crystal	system	theory	remark	result
clean W(110)	reaction Zr(NMe2)4 → Zr(NMe2)3* + NMe2* (Zr(NMe2)4 = tetrakis(dimethylamido)zirconium) at a full inhibitor layer of acetic acid (bound by AcOH → C2H3O2* + ½ H2; 7.4 per nm²), 1.48 nm² supercell, gas pressure 10 Pa	transition-state theory on r²SCAN+rVV10	not checked against measurements; from a constrained structure, not a true saddle; the inhibitors move aside, over an unknown barrier; with estimated vibrations	log10 of the pre-exponential factor for the reaction from the adsorbed state in s⁻¹ at 250 °C 8.4; log10(k/s⁻¹) from the adsorbed state at 250 °C -49.3
the gas-phase ion-pair formation e⁻ + YH3 → YH2⁺ + H⁻ + e⁻	-	r²SCAN-D4//ωB97X-D3(BJ)	not checked against measurements	thermochemical reaction threshold ΔE(0 K) 8.48 eV
baddeleyite (zirconium(IV) oxide)	Co_Zr center, overall spin moment 5 μB when the defect charge is +2, 4 μB when it is +1	HISS	the same atoms are lower as another defect; the spin is unsure; such values missed their lab check	vertical emission energy for radiative electron capture at charge state +2 3.86 eV
gaseous Co(C2Me2)(CO)(NO)	name: (2-butyne)(carbonyl)(nitrosyl)cobalt	r²SCAN-D4//ωB97X-D3(BJ)	not checked against measurements; the double hybrid and the other functionals disagree	E(neutral) − E(anion) with both at the neutral equilibrium geometry 0.58 eV; adiabatic electron affinity EA_ad 0.69 eV